We ran DFT-r2SCAN on scheelite-type BaWO4 (I41/a) and found that its V/N is 16.9 A^3/atom.
When Ba4SbTe2I (Fmmm, #69) is calculated with PET-OMat-S (machine-learned potential), the V/N is 45.3 A^3/atom.